When HfIn3Te8Y3 in R-3m, no. 166 is calculated with r²SCAN+rVV10, the Drude plasma energy ħΩ_p is 0.63 eV, the vF,rms is 2.98 ×10⁵ m/s, the ρ0λ product is 425 ×10⁻¹⁶ Ω m², the minimum unscreened plasma frequency is 0.60 eV, the max. plasma freq. is 0.65 eV and the resistivity × MFP along the best axis is 378 ×10⁻¹⁶ Ω m². When Pu3Br3Cl4 in I-43d is calculated with r²SCAN+U, the Drude plasma energy ħΩ_p is 0.31 eV, the vF,rms is 0.26 ×10⁵ m/s, the ρ0λ product is 149 ×10⁻¹⁶ Ω m² and the charge-current spin polarization Pj is 100 %. When CeMgPd in P-62m, no. 189 is calculated with r2SCAN, the Drude plasma energy ħΩ_p is 2.80 eV, the vF,rms is 2.73 ×10⁵ m/s, the ρ0λ product is 18.9 ×10⁻¹⁶ Ω m², the minimum unscreened plasma frequency is 2.55 eV, the max. plasma freq. is 3.24 eV and the resistivity × MFP along the best axis is 13.4 ×10⁻¹⁶ Ω m². When S2Sc3 in R-3m, no. 166 is calculated with r2SCAN, the Drude plasma energy ħΩ_p is 2.55 eV, the vF,rms is 3.06 ×10⁵ m/s, the ρ0λ product is 26.7 ×10⁻¹⁶ Ω m², the minimum unscreened plasma frequency is 2.49 eV, the max. plasma freq. is 2.68 eV and the resistivity × MFP along the best axis is 25.8 ×10⁻¹⁶ Ω m². We ran r2SCAN on LaPd2Sb2Zr in P-3m1, no. 164 and found that its Drude plasma energy ħΩ_p is 1.32 eV, its vF,rms is 2.81 ×10⁵ m/s, its ρ0λ product is 94.0 ×10⁻¹⁶ Ω m², its minimum unscreened plasma frequency is 1.16 eV, its max. plasma freq. is 1.40 eV and its resistivity × MFP along the best axis is 89.6 ×10⁻¹⁶ Ω m². We ran r2SCAN on GaGeMn2Ru4 in R-3m, no. 166 and found that its Drude plasma energy ħΩ_p is 3.04 eV, its vF,rms is 2.91 ×10⁵ m/s, its ρ0λ product is 17.0 ×10⁻¹⁶ Ω m², its minimum unscreened plasma frequency is 2.22 eV, its max. plasma freq. is 3.38 eV and its resistivity × MFP along the best axis is 14.1 ×10⁻¹⁶ Ω m². We ran r2SCAN on CuNbNi6 in P-6m2, no. 187 and found that its Drude plasma energy ħΩ_p is 2.40 eV, its vF,rms is 2.14 ×10⁵ m/s, its ρ0λ product is 21.4 ×10⁻¹⁶ Ω m², its minimum unscreened plasma frequency is 2.39 eV, its max. plasma freq. is 2.43 eV and its resistivity × MFP along the best axis is 19.3 ×10⁻¹⁶ Ω m². When Au3SnBi2 in Cmcm is calculated with r²SCAN+rVV10, the Drude plasma energy ħΩ_p is 5.83 eV, the vF,rms is 8.96 ×10⁵ m/s, the ρ0λ product is 13.8 ×10⁻¹⁶ Ω m², the minimum unscreened plasma frequency is 5.65 eV, the max. plasma freq. is 5.97 eV and the resistivity × MFP along the best axis is 13.2 ×10⁻¹⁶ Ω m². We ran r2SCAN on AlCu2MnSe4 in I-4, no. 82 and found that its Drude plasma energy ħΩ_p is 2.09 eV, its vF,rms is 2.88 ×10⁵ m/s, its ρ0λ product is 37.6 ×10⁻¹⁶ Ω m², its minimum unscreened plasma frequency is 2.08 eV, its max. plasma freq. is 2.10 eV and its resistivity × MFP along the best axis is 35.8 ×10⁻¹⁶ Ω m². When Ag6Cl12Ti in R-3, no. 148 is calculated with r²SCAN+rVV10, the Drude plasma energy ħΩ_p is 0.85 eV, the vF,rms is 1.19 ×10⁵ m/s, the ρ0λ product is 90.7 ×10⁻¹⁶ Ω m², the minimum unscreened plasma frequency is 0.15 eV, the max. plasma freq. is 1.04 eV and the resistivity × MFP along the best axis is 61.7 ×10⁻¹⁶ Ω m². When CuPd12Y4 in Im-3m, no. 229 is calculated with r2SCAN, the Drude plasma energy ħΩ_p is 3.75 eV, the vF,rms is 6.15 ×10⁵ m/s and the ρ0λ product is 22.7 ×10⁻¹⁶ Ω m². When Ca3Cu2Au4 in C2/m is calculated with r2SCAN, the Drude plasma energy ħΩ_p is 4.76 eV, the vF,rms is 7.43 ×10⁵ m/s, the ρ0λ product is 16.8 ×10⁻¹⁶ Ω m², the minimum unscreened plasma frequency is 3.71 eV, the max. plasma freq. is 5.49 eV and the resistivity × MFP along the best axis is 13.0 ×10⁻¹⁶ Ω m². We ran r2SCAN on CaScPd2Ga2 in P-3m1 and found that its Drude plasma energy ħΩ_p is 4.80 eV, its vF,rms is 5.43 ×10⁵ m/s, its ρ0λ product is 12.2 ×10⁻¹⁶ Ω m², its minimum unscreened plasma frequency is 3.77 eV, its max. plasma freq. is 5.24 eV and its resistivity × MFP along the best axis is 10.6 ×10⁻¹⁶ Ω m². We ran r2SCAN on IrTe6V2 in C2/m, no. 12 and found that its Drude plasma energy ħΩ_p is 1.37 eV, its vF,rms is 3.05 ×10⁵ m/s, its ρ0λ product is 86.4 ×10⁻¹⁶ Ω m², its minimum unscreened plasma frequency is 0.57 eV, its max. plasma freq. is 1.86 eV and its resistivity × MFP along the best axis is 45.8 ×10⁻¹⁶ Ω m². When Ge4IrLa2Ru3 in P-4m2, no. 115 is calculated with r2SCAN, the Drude plasma energy ħΩ_p is 3.79 eV, the vF,rms is 5.03 ×10⁵ m/s, the ρ0λ product is 19.1 ×10⁻¹⁶ Ω m², the minimum unscreened plasma frequency is 3.01 eV, the max. plasma freq. is 5.01 eV and the resistivity × MFP along the best axis is 13.1 ×10⁻¹⁶ Ω m². When Al2CoSi2 in C2/m, no. 12 is calculated with r2SCAN, the Drude plasma energy ħΩ_p is 4.16 eV, the vF,rms is 5.88 ×10⁵ m/s, the ρ0λ product is 19.0 ×10⁻¹⁶ Ω m², the minimum unscreened plasma frequency is 3.23 eV, the max. plasma freq. is 4.64 eV and the resistivity × MFP along the best axis is 15.0 ×10⁻¹⁶ Ω m².